Simulation summary

r²SCAN molecular dynamics run on Si(110), with one H on each top Si atom, then modified (H replaced by F: 2.4 per nm²), recoil ejection of SiF from the surface, kick along the outward normal to the group SiF as a whole, which has 3 Si-Si bonds to the surface and whose Si lies 1.31 Å below the highest atom, 1.25 nm² cell at 0 K, one trajectory after a recoil of 10.07 eV finished: max. displacement in the slab as the SiF group gets clear = 0.56 Å
r²SCAN molecular dynamics run on Si₀.₅Ge₀.₅(100)-(2 × 1) with singly H-capped dimer atoms and 0.8 × 10¹⁴ cm⁻² of added O, recoil ejection of SiH from the surface, kick along the outward normal to the group SiH as a whole, which has 1 Si-Si, 1 Si-Ge and 1 Si-O bonds to the surface and whose Si lies 1.38 Å below the highest atom, 1.22 nm² cell at 0 K, one trajectory after a recoil of 11.85 eV finished: max. displacement in the slab as the SiH group gets clear = 0.98 Å
r²SCAN molecular dynamics run on 9.7 nm⁻² geminal-silanol α-quartz SiO₂(0001) modified by Cl replacement of OH at 9.7 nm⁻², recoil ejection of SiCl3 from the surface, recoil: 15.58 eV to whole SiCl₃, direction: outward normal, surface attachment: 1 Si-O bond, depth of group's Si below highest atom: 1.94 Å, cell: 1.44 nm², temperature: 0 K, one trajectory finished: max. displacement in the slab as the SiCl₃ group gets clear = 2.80 Å
r²SCAN molecular dynamics run on monolayer of MoS2, then modified (added F: 1.4 per nm²), recoil ejection of SF2 from the surface, kick along the outward normal to the group SF2 as a whole, which has 3 S-Mo bonds to the surface and whose S lies 1.35 Å below the highest atom, 1.40 nm² cell at 0 K, one trajectory after a recoil of 2.554 eV (remark: may be off, as the trajectory didn't conserve energy well) finished: max. displacement in the slab as the SF₂ group gets clear = 0.25 Å